clean TiN (100) facet, reaction C2H5S2* → C2H4S + S* + H* at a full inhibitor layer of 1,2-ethanedithiol (bound by ethanedithiol → C2H5S2* + ½ H2; 3.4 per nm²), A = 1.78 nm² per cell by r²SCAN+rVV10 -> H–N bond length of the newly formed bond in the product 1.06 Å